1. monoclinic HfO$_2$ in P2$_1$/c, pair made of N in an interstitial position and H in an interstitial position (N$_{i}$–H$_{i}$), net spin 1 μB at charge +1 and 0 μB at charge 0, in a metastable form at charge 0: HISS (remark: one charge is never the lowest (negative U); the host also self-traps holes; such barriers missed their lab check, and real ones can be far lower) classical capture barrier from the configuration-coordinate curves (hole capture at charge 0) 0.28 eV, Marcus capture barrier (hole capture at charge 0) 0.20 eV